Calculated properties

compound & case & method & remark & result \\
\hline
Pca21 HfO$_{2}$ with Se replacing 3.12% of the anions & variable-cell relaxation to zero stress, Hf$_{32}$O$_{62}$Se$_{2}$ supercell & LDA & not checked against measurements & theoretical band gap (counting any defect levels) 2.23 eV \\
wurtzite AlN co-doped with Sr (4.17% of cation sites) and Ge (4.17% of cation sites) & zero pressure, one Al$_{44}$Sr$_{2}$Ge$_{2}$N$_{48}$ SQS & HSE06 on r2SCAN+rVV10 geometries & this method missed its lab check & theoretical band gap (counting any defect levels) 4.48 eV \\
Pca21 Hf$_{0.5}$Zr$_{0.5}$O$_{2}$ with Se replacing 1.56% of the anions & 0 GPa, one Hf$_{16}$Zr$_{16}$O$_{63}$Se quasirandom supercell, spatially uniform +P to −P switching, tetragonal pathway & HSE06 on r2SCAN+rVV10 geometries & the tetragonal structure is distorted & theoretical band gap (at the transition state) 4.40 eV \\
Pr:HfO$_{2}$ in the non-polar Pbcn phase, with Pr on 12.5% of cation sites and compensating V_O on 3.12% of O sites & zero pressure, one Hf$_{28}$Pr$_{4}$O$_{62}$ SQS & HSE06 on r2SCAN+rVV10 geometries & not checked against measurements; 4f levels left out & theoretical band gap (counting any defect levels) 5.19 eV \\
polar orthorhombic (Pca21) HfO2 with Sc on 6.25% of the cation sites and compensating vacancies on 1.56% of the O sites & clamped to the polar phase's (111) plane at +1% biaxial strain, in its own lowest orientation, one quasi-random Hf30Sc2O63 cell & LDA & not checked against measurements & theoretical band gap (counting any defect levels) 3.50 eV \\
wurtzite Al$_{0.67}$Sc$_{0.33}$N co-doped with Zn (8.33% of cation sites) and Hf (8.33% of cation sites) & σ = 0, Al$_{24}$Sc$_{16}$Hf$_{4}$Zn$_{4}$N$_{48}$ SQS (one configuration), lowest path found for P reversal of 48 f.u., no constraint on the path & HSE06 on r2SCAN+rVV10 geometries & - & theoretical band gap (at the transition state) 2.40 eV \\
rock-salt Zn$_{0.67}$Mg$_{0.33}$O doped with 4.17 at.% Be (cation basis) & zero pressure, one Zn$_{30}$Mg$_{16}$Be$_{2}$O$_{48}$ SQS & r²SCAN & the same calculation in HSE06 missed its lab check & theoretical band gap (counting any defect levels) 2.39 eV \\
rock salt GaN with Be on 12.5% of the cation sites and Si on 12.5% of the cation sites & stress-free, one quasi-random Ga36Be6Si6N48 cell & LDA & the same calculation in HSE06 missed its lab check & theoretical band gap (counting any defect levels) 1.29 eV \\
bilayer of GaSe-type Ga2SSe (Se-Ga-Ga-S from the bottom) on GaSe in AbbA CaaC stacking & site letters run upward, cations lowercase and anions uppercase, layers constrained to equal in-plane lattice constants & rev-vdW-DF2 with spin-orbit coupling & not checked against measurements & theoretical band gap 1.45 eV \\
La-doped polar orthorhombic Hf$_{0.5}$Zr$_{0.5}$O$_{2}$ (Pca2₁) with La on 12.5% of cation sites and charge-compensating vacancies on 3.12% of O sites & epitaxial constraint: polar phase (111), biaxial strain 0%, orientation of lowest energy for this phase, 1 SQS, Hf$_{14}$Zr$_{14}$La$_{4}$O$_{62}$ & r²SCAN & not checked against measurements & theoretical band gap (counting any defect levels) 4.22 eV \\
bilayer of H-MoSTe (S-Mo-Te from the bottom) on H-MoSTe (Te-Mo-S from the bottom) in AbA BaB stacking & registry given bottom first, anions in caps & HSE06 on r2SCAN+rVV10 geometries & not checked against measurements & theoretical band gap 0.83 eV \\
P42/nmc tetragonal ZrO$_{2}$:(Sc,Cl), Sc on 3.12% of cation sites, Cl on 1.56% of anion sites & zero pressure, one Zr$_{31}$ScO$_{63}$Cl SQS & r²SCAN & not checked against measurements; the tetragonal cell has distorted in this method & theoretical band gap (counting any defect levels) 4.54 eV \\
polar o-HfO$_{2}$ co-doped on the cation sublattice with La (6.25%) and Nb (6.25%) & (001) film, -2% biaxial strain, one Hf$_{28}$La$_{2}$Nb$_{2}$O$_{64}$ SQS & HSE06 on r2SCAN+rVV10 geometries & not checked against measurements & theoretical band gap (counting any defect levels) 4.61 eV \\
P42/nmc-phase Hf$_{0.5}$Zr$_{0.5}$O$_{2}$ with 3.12% Mg cation substitution, charge-compensated by vacancies on 1.56% of O sites, plus uncompensated vacancies on another 1.56% of O sites & zero pressure, one Zr$_{16}$Hf$_{15}$MgO$_{62}$ SQS & r2SCAN+rVV10 & not checked against measurements; the atoms moved further after the cell was relaxed, which leaves some stress & theoretical band gap (counting any defect levels) 1.56 eV \\
perovskite-phase GdScO$_{3}$ & film orientation (110), biaxial strain -2%, space group Pnma (No. 62) & LDA & not checked against measurements; 4f levels left out & theoretical band gap 4.34 eV \\
a bilayer of MoSiGeN4 (N-Ge-N-Mo-N-Si-N from the bottom) on MoSiGeN4 (N-Si-N-Mo-N-Ge-N from the bottom) in AbBcBbA BcCaCcB stacking & sites lettered from the bottom, anions in capitals & HSE06 on r2SCAN+rVV10 geometries & not checked against measurements & theoretical band gap 1.73 eV \\
antiparallel bilayer of WGe2N4 in AbBcBbA CbBaBbC stacking & registry given bottom first, anions in caps & HSE06 on r2SCAN+rVV10 geometries & not checked against measurements & theoretical band gap 1.67 eV \\
a 4-layer stack of GaSe in AbbA BccB CaaC AccA stacking & sites lettered from the bottom, anions in capitals & HSE06 on r2SCAN+rVV10 geometries & not checked against measurements & theoretical band gap 2.13 eV \\
antipolar orthorhombic (Pbca) HfO$_{2}$ co-doped with 12.5 cat.% Y and 6.25 cat.% Mo & zero pressure, one Hf$_{26}$Y$_{4}$Mo$_{2}$O$_{64}$ SQS & HSE06 on r2SCAN+rVV10 geometries & not checked against measurements & theoretical band gap (counting any defect levels) 3.01 eV \\
h-BN-like ZnO with 4.17% Zr and 4.17% compensating vacancies on the cation sublattice, constrained to be planar & zero pressure, one Zn$_{44}$Zr$_{2}$O$_{48}$ SQS & r²SCAN & the same calculation in HSE06 missed its lab check & theoretical band gap (counting any defect levels) 1.38 eV \\
layered hexagonal (held flat) AlN with Mg on 25% of the cation sites and Hf on 25% of the cation sites, with the dopants filling whole columns along c & variable-cell relaxation to zero stress, Al$_{24}$Mg$_{12}$Hf$_{12}$N$_{48}$ supercell & HSE06 on r2SCAN+rVV10 geometries & this method missed its lab check & theoretical band gap (counting any defect levels) 2.97 eV \\
wurtzite AlN co-doped with Mg (8.33% of cation sites) and Sn (8.33% of cation sites) & σ = 0, Al$_{40}$Mg$_{4}$Sn$_{4}$N$_{48}$ SQS (one configuration), lowest path found for P reversal of 48 f.u., no constraint on the path & HSE06 on r2SCAN+rVV10 geometries & - & theoretical band gap (at the transition state) 3.40 eV \\
wurtzite AlN co-doped with Zn (16.7% of cation sites) and Zr (16.7% of cation sites) & (0001) epitaxial film, biaxial strain of +1%, alloy modelled by one Al$_{32}$Zn$_{8}$Zr$_{8}$N$_{48}$ SQS, spatially uniform P reversal passing through hexagonal BN-like layers & HSE06 on r2SCAN+rVV10 geometries & - & theoretical band gap (at the transition state) 1.78 eV \\
antipolar orthorhombic Pbca HfO$_{2}$ with a magnesium cation fraction of 6.25% and a compensating oxygen-vacancy concentration of 3.12% of O sites & epitaxial constraint: polar phase (111), biaxial strain +2%, orientation of lowest energy for this phase, 1 SQS, Hf$_{30}$Mg$_{2}$O$_{62}$ & r2SCAN+rVV10 & not checked against measurements & theoretical band gap (counting any defect levels) 4.41 eV \\